With PET-OMAD-S (machine-learned potential), we obtain for face-centered cubic Pt (-1.5% biaxial strain parallel to (001)) an energy relative to the unstrained cell of 3.229 meV/atom and a mean in-plane stress, positive in tension of -2.619 GPa.
Calculations on ZnMgSSe in #156 (pressure: 1.5 GPa) with HSE06@PBE yield a theoretical band gap of 3.11 eV.